Formula & Symmetry & Method & Result \\
\hline
MoO(OH) & P21/m & r²SCAN+U & minimum zone-centre optical phonon frequency over the two magnetic orderings 133 cm⁻¹; zone-center phonon frequency shift due to spin-phonon coupling 75 cm⁻¹ \\
MgCu$_{2}$Rb$_{3}$F$_{9}$ & Cmcm, #63 & DFT-r2SCAN & minimum zone-centre optical phonon frequency over the two magnetic orderings -50 cm⁻¹ \\
WCl$_{2}$F & Cmcm, #63 & r²SCAN+U+rVV10 & minimum zone-centre optical phonon frequency over the two magnetic orderings 77 cm⁻¹; zone-center phonon frequency shift due to spin-phonon coupling 74 cm⁻¹ \\
KNaMo2O4 & C2/m & r²SCAN+U & minimum zone-centre optical phonon frequency over the two magnetic orderings 133 cm⁻¹; zone-center phonon frequency shift due to spin-phonon coupling 86 cm⁻¹ \\